Simulation summary

r2SCAN+rVV10 predicts that a gain peak (mostly the O-H stretch of weakly hydrogen-bonded OH bonded to Si) in the infrared difference spectrum (after less before, reacting groups only, field normal to the surface, 20 cm-1 line width) of the step O-MoCl4* + H2S → O-MoCl3(SH)* + HCl (earlier: MoCl5 binds at O-H and loses Cl as HCl) on (101) surface of α-cristobalite SiO2 with 4.9 Q³ silanols/nm² (computational cell 1.6 nm² in area) (remark: such values missed their lab check in r2SCAN+rVV10; the product may have lower forms) has a harmonic wavenumber of 3681 cm-1.